Computed values

Compound, Symmetry, Method, Result
monoclinic copper tin fluoride (Cu2SnF8), C2/m, r2SCAN+U, "sizes of spin moments (with spin-orbit coupling, Cu) 0.80 μB"
monoclinic strontium rhodium bromide (Sr4RhBr5), C2/m, r2SCAN+rVV10, volume 34.1 Å³/atom
tetragonal intermetallic Hf4NiPd, P4/mcc, r2SCAN, states at Fermi level with spin-orbit coupling 0.61 per eV per atom
orthorhombic iron aluminum boride (Fe6AlB2), Immm, r2SCAN, magnetisation 1.78 T; spin polarisation at Fermi level -40 %
tetragonal tantalum nickel boride (Ta2NiB2), P4/mbm, r2SCAN, states at the Fermi level per eV per atom of its element (Ta 5d) 0.61; states at the Fermi level per eV per atom of its element (Ni 3d) 0.78; states at the Fermi level per eV per atom of its element (B 2p) 0.11
Ni2MnSnO6, R3, r2SCAN+U, formation energy -1.60 eV/atom
Hf4AlSn, I422, r2SCAN, permittivity at 633 nm (ε1) 5.3; permittivity at 633 nm (ε2) 15
tetragonal cadmium beryllium telluride (Cd3BeTe4), I-42m, r2SCAN+rVV10, energy above hull 15 meV/atom; cohesive energy 2.72 eV/atom; density 5.73 g/cm³; formation energy with spin-orbit coupling -0.479 eV/atom
rhombohedral intermetallic La2Co3Sn, R-3m, r2SCAN, magnetisation 0.37 T; spin polarisation at Fermi level -8 %
Y2TeSe, R3m, r2SCAN+rVV10, formation energy -1.83 eV/atom
triclinic C42H18F8O4, P-1, r2SCAN+rVV10 shifted to the HSE06 gap, calculated onset above band gap 0.02 eV; onset of direct absorption at 10 per μm 1.69 eV; direct absorption at 589 nm 0.00 per μm; efficiency of an ideal solar cell 0.5 μm thick by direct absorption 20.0 %
tetragonal calcium manganese fluoride (CaMn2F6), P4_2/mnm, HSE06, calculated band gap 5.27 eV
tetragonal intermetallic Ti2RuPd, P4/mmm, r2SCAN, resistivity times mean free path along worst axis 8.78 ×10⁻¹⁶ Ω m²
ScRhAl, Imma, r2SCAN, formation energy -0.93 eV/atom
monoclinic platinum rhodium oxide (Pt2RhO6), C2/m, r2SCAN+rVV10, electron mass (at 8° from [101]) 2.7 m_e; electron mass (along b) 3.3 m_e; electron mass (at 30° from c) 6.0 m_e
monoclinic lithium copper zirconium selenide (Li2Cu2ZrSe4), C2/m, HSE06, calculated least direct gap 0.60 eV; calculated band gap with spin-orbit coupling 0.55 eV; calculated least direct gap with spin-orbit coupling 0.55 eV
SrCaInGa, F-43m, r2SCAN, plasma frequency 5.08 eV; rms Fermi velocity 7.60 ×10⁵ m/s; resistivity times mean free path 15.6 ×10⁻¹⁶ Ω m²
tetragonal strontium silicide (Sr5Si3), I4/mcm, r2SCAN, magnetic moment 0.02 μB/atom
C10H10S8, P-1, r2SCAN+rVV10, distance to the next valence band 0.10 eV
monoclinic NaAu(SO4)2, P2_1/c, r2SCAN, elastic constant (C44) 17.7 GPa; elastic constant (C55) 11.7 GPa; elastic constant (C66) 20.6 GPa; elastic constant (C15) 4.6 GPa; elastic constant (C25) 3.6 GPa; elastic constant (C35) 0.0 GPa
monoclinic cesium calcium chromium iodide (Cs2CaCrI6), C2/m, r2SCAN+U+rVV10, formation energy -1.46 eV/atom
orthorhombic ruthenium silicide (RuSi2), Cmce, r2SCAN, elastic constant (C11) 313 GPa; elastic constant (C12) 136 GPa; elastic constant (C13) 109 GPa; elastic constant (C22) 386 GPa; elastic constant (C23) 129 GPa; elastic constant (C33) 376 GPa
orthorhombic calcium lanthanum palladium arsenide (CaLa2Pd4As4), Pmmm, r2SCAN, nearest neighbours (Pd–As) 2.44 Å; nearest neighbours (Ca–Pd) 3.16 Å; nearest neighbours (La–As) 3.19 Å
triclinic KSbSe2, P-1, r2SCAN+rVV10, shear modulus 10.9 GPa; Young's modulus 27.9 GPa; Poisson ratio 0.28; density 4.38 g/cm³; hydrostatic bulk modulus 20.1 GPa; universal anisotropy index 1.6
cubic intermetallic CaLaCuIn, F-43m, r2SCAN, shear modulus 19.2 GPa; Young's modulus 50.7 GPa; Poisson ratio 0.32; density 5.51 g/cm³; hydrostatic bulk modulus 47.5 GPa; universal anisotropy index 1.5
monoclinic TmMo2SbO9, C2/c, r2SCAN, mean Bader basin volume (Tm) 12.0 Å³; mean Bader basin volume (Mo) 10.9 Å³; mean Bader basin volume (Sb) 22.1 Å³; mean Bader basin volume (O) 15.6 Å³
orthorhombic intermetallic CeNiSn2, Cmcm, r2SCAN, density 7.84 g/cm³
monoclinic bismuth copper sulfide (Bi7Cu4S12), C2/m, r2SCAN, mean Bader basin volume (Bi) 23.7 Å³; mean Bader basin volume (Cu) 14.5 Å³; mean Bader basin volume (S) 26.0 Å³
monoclinic intermetallic Ru2Al9, P2_1/c, r2SCAN, nearest neighbours (Ru–Al) 2.46 Å
Mg2As2O5, P-1, r2SCAN, nearest neighbours (As–O) 1.74 Å; nearest neighbours (Mg–O) 1.97 Å
monoclinic barium bismuth oxide (Ba7Bi4O), C2/m, HSE06, calculated band gap 1.33 eV
Pt2Bi3Te, P21, r2SCAN+rVV10, nearest neighbours (Pt–Te) 2.73 Å; nearest neighbours (Pt–Bi) 2.77 Å